Calculated properties

Compound  Symmetry  Functional  Remark  Formation energy per atom [eV atom⁻¹]
HfMoS<sub>4</sub>  No. 160  rVV10  -  -1.15
ordered Cd<sub>0.6</sub>Zn<sub>0.4</sub>Se<sub>0.4</sub>Te<sub>0.6</sub>  No. 160  r2SCAN+D3(BJ)  -  -0.60
Pd<sub>3</sub>AuInSn  No. 156  r²SCAN  -  -0.45
ordered SnPtS<sub>3</sub>Te<sub>0.5</sub>Se<sub>0.5</sub>  No. 8  LDA  doubtful: it includes the strain energy of another functional's geometry  -0.48
Li<sub>3</sub>NbSe<sub>2</sub>Te<sub>2</sub>  No. 35  LAK  doubtful: it includes the strain energy of another functional's geometry  -0.97
Y<sub>4</sub>AgAl<sub>3</sub>  No. 139  r2SCAN-L  -  -0.41
YRhPt  Imma  LDA  doubtful: it includes the strain energy of another functional's geometry  -0.93
CsTlHfF<sub>6</sub>  No. 149  AM05  doubtful: it includes the strain energy of another functional's geometry  -3.17
Ti<sub>6</sub>InBi  No. 187  MS-PBEl  -  -0.18
WMo2  Cmmm  PET-OMAD-S (machine-learned potential)  -  0.00
CuCNSe  No. 160  RPA@r2SCAN  -  0.26
Cs2Na3LiBiAs  Pm  PBEsol  -  -0.40
RhCu<sub>7</sub>  No. 225  AM05  -  0.01
MgHfCu<sub>2</sub>Ga<sub>2</sub>  No. 164  r2SCAN+D3(BJ)-ATM+SOC  -  -0.34
C15 TaV2  Fd-3m  RPA@r2SCAN  -  -0.10
In<sub>2</sub>PbBr<sub>6</sub>  No. 146  r2SCAN+rVV10  doubtful: it includes the strain energy of another functional's geometry  -1.14
ordered AlP<sub>0.25</sub>As<sub>0.5</sub>Sb<sub>0.25</sub>  No. 121  PBEsol  -  -0.37
K<sub>3</sub>MgCdBiO<sub>6</sub>  No. 5  r2SCAN+rVV10  doubtful: it includes the strain energy of another functional's geometry  -1.73
Bi<sub>3</sub>SbSSeTe<sub>4</sub>  No. 8  r2SCAN+D3(BJ)  -  -0.26
Mn<sub>3</sub>Ru  No. 221  LDA  doubtful  0.06
ZrTiZn  P4/mmm  r²SCAN  -  -0.17
Ta<sub>2</sub>RuRh  No. 225  LDA  doubtful: it includes the strain energy of another functional's geometry  -0.22
TiZrGe  No. 46  MS0  doubtful: it includes the strain energy of another functional's geometry  -0.68
ordered GeS<sub>0.25</sub>Se<sub>0.5</sub>Te<sub>0.25</sub>  No. 99  PET-MAD-S 1.6 (machine-learned potential)  -  -0.10
HfSnPt<sub>2</sub>Se<sub>8</sub>  No. 10  HSE06+D3(BJ)  -  -0.68
BiSbTe3  P2/m  r2SCAN+D4  -  -0.20
ZnY3C  Pm-3m  PBEsol  -  -0.27
TaAuCuZn  No. 216  HSE06  -  0.06
ordered Cd<sub>0.5</sub>Hg<sub>0.5</sub>Se<sub>0.75</sub>Te<sub>0.25</sub>  No. 6  LDA  -  -0.32
Hf<sub>2</sub>TiMoN<sub>4</sub>  No. 10  PBEsol  -  -1.51
MgAlBF8  Cm  PET-MAD-S 1.6+D3(BJ) (machine-learned potential)  -  -3.51
HfRu<sub>2</sub>Si<sub>2</sub>  No. 139  r²SCAN  -  -0.78